Calculated properties

Task: estimate the RPBE result for Si dangling-bond defect of the Si_2O≡Si type near the interface of HfSiO4 on Si(001) (0.6 Å into the Si from interface 2, the lower (001) face of Si against HfSiO4, total charge 0, reaction: Si-H + H2O → Si-OH + H2) (remark: one path at one site in one model; not checked against measurements).
Answer: forward barrier 1.50 eV, reverse barrier 1.47 eV and reaction energy (final less initial state) 0.03 eV